Calculated properties

formula & space group & system & method & result \\
\hline
Si$_5$C$_4$Ge & Cm, #8 & N atom occupying a C lattice site (N$_{\mathrm{C}}$) (site 3 of 4), on 1 of 12 sublattice sites & SCAN & electronic density of states near the Fermi level (within about 0.4 eV) 0.128 states/eV per atom \\
GST-124 (GeSb$_2$Te$_4$) & C2/m, #12 & - & r2SCAN meta-GGA & electronic density of states near the Fermi level (within about 0.4 eV) 0.379 states/eV per atom \\
Zr$_2$CSe & R$\bar{3}$m, #166 & Pb atom occupying a Zr lattice site (Pb$_{\mathrm{Zr}}$), on 1 of 14 sublattice sites & DFT (PBEsol) & electronic density of states near the Fermi level (within about 0.4 eV) 0.300 states/eV per atom \\
PdSe2 & Pa-3 & - & RPBE & electronic density of states near the Fermi level (within about 0.4 eV) 0.593 states/eV per atom \\
Zr$_2$TaNb$_2$N$_5$ & Imm2, #44 & - & r2SCAN meta-GGA & electronic density of states near the Fermi level (within about 0.4 eV) 0.374 states/eV per atom \\
RuPd$_2$NiGe$_2$ & P$\bar{4}$m2, #115 & Fe atom occupying a Ru lattice site (Fe$_{\mathrm{Ru}}$), on 1 of 4 sublattice sites & r2SCAN meta-GGA & electronic density of states near the Fermi level (within about 0.4 eV) 0.575 states/eV per atom; spin polarization near the Fermi level -24.54 %; total magnetization of the cell 3.564 Bohr magnetons; maximum spin magnetic moment on a single atom 2.620 Bohr magnetons \\
TaWMo$_2$Se$_8$ & Pmm2, #25 & - & GFN1-xTB (tight binding) & electronic density of states near the Fermi level (within about 0.4 eV) 0.304 states/eV per atom \\
TaVN & P4/nmm & - & r2SCAN meta-GGA & electronic density of states near the Fermi level (within about 0.4 eV) 0.457 states/eV per atom \\